According to rVV10, FeNiPd7 in Fmm2, no. 42 has a net magnetization of 0.70 Bohr magnetons per atom. According to TM, VAu in P4/nmm, no. 129 (fixed TiAu cell) has a net magnetization of 0.43 Bohr magnetons per atom. According to PBEsol, CoCu2 in C2/m, no. 12 (fixed IrCu2 cell) has a net magnetization of 0.57 Bohr magnetons per atom. At the SOGGA level, MgCoO2 in P4/mmm, no. 123 (remark: not the ground state) shows a net magnetization of 0.56 Bohr magnetons per atom. According to mBEEF, Fe2CrCSn in P4/mmm (-3% uniaxial strain along [001]) has a net magnetization of 1.11 Bohr magnetons per atom. At the LDA level, YbCo2 in Fd-3m (+3% biaxial strain in the (001) plane) (remark: 4f moments left out) shows a net magnetization of 0.46 Bohr magnetons per atom. According to rev-vdW-DF2, TaRu2Cu in I-4m2, no. 119 (fixed TaRu2Pt cell) has a net magnetization of 0.01 Bohr magnetons per atom. At the PBEsol level, NdPt2 in Fd-3m shows a net magnetization of 1.10 Bohr magnetons per atom. Experimentally, NdPt2 (Fd-3m) has a saturation moment per atom of 0.703 μB. At the rMS-RPBEl level, NdIr2 in Fd-3m, no. 227 shows a net magnetization of 1.00 Bohr magnetons per atom. Measurements on it find a saturation moment per atom of 0.49 μB (cubic Laves). According to PBEsol, Ag2MnSbS4 in I-42m has a net magnetization of 0.50 Bohr magnetons per atom. At the HISS level, NiAuCu2 in R3m, no. 160 shows a net magnetization of 0.27 Bohr magnetons per atom. According to AM05, MgZrCo4 in F-43m, no. 216 has a net magnetization of 0.50 Bohr magnetons per atom. According to LAK, MnGaSn in I4mm (+1.5% biaxial strain in the (001) plane, other dimensions held) has a net magnetization of 0.00 Bohr magnetons per atom. According to TM, NbNiCo4 in F-43m, no. 216 has a net magnetization of 0.84 Bohr magnetons per atom. According to PBEsol, Gd3MoO6 in R-3, no. 148 (remark: doubtful: the cells may be in different spin or electronic states, so their differences needn't come from the stated change) has a net magnetization of 2.10 Bohr magnetons per atom. According to PBEsol, FeIr2Rh in I-4m2, no. 119 (6 GPa) has a net magnetization of 0.63 Bohr magnetons per atom.